Simulation summary

At the DFT (r2SCAN) level, the (110) rock-salt ScSe surface (space group Fm-3m) (15.3 Å thick film) shows a ⟨d_NN⟩ of 2.676 angstrom, a z_max − z_min of the slab's atomic positions of 13.78 angstrom and a closest atom–atom distance of 2.573 angstrom. According to PET-OMat-S (machine-learned potential), a neutral germanium monovacancy (V_Ge) in Al₆Ge₂Rh (space group P31m) (relative to the pure elements, supercell of 54 atoms) has an energy of formation of 0.89 eV.